Within r2SCAN, TiN in Fm$\bar{3}$m (under a constant hydrostatic tension of 2 GPa, in tension along [100], other stresses relaxed, stress and strain counted from the hydrostatic state) (remark: past the first instability in r2SCAN) is found to have a strain enthalpy (at 10% tensile strain) of 111.4 meV/atom, a strain enthalpy (at 12.5% tensile strain) of 157.1 meV/atom, a strain enthalpy (at 15% tensile strain) of 203.7 meV/atom and a strain enthalpy (at 17.5% tensile strain) of 249.4 meV/atom. Cu in Fm$\bar{3}$m (under a constant hydrostatic pressure of 8 GPa, in tension along [100], other stresses relaxed, stress and strain counted from the hydrostatic state) was studied in r2SCAN (remark: past the first instability in r2SCAN), where its strain enthalpy (at 40% tensile strain) equals 546.6 meV/atom, its strain enthalpy (at 42.5% tensile strain) equals 599.2 meV/atom, its strain enthalpy (at 45% tensile strain) equals 651.4 meV/atom and its strain enthalpy (at 47.5% tensile strain) equals 702.7 meV/atom.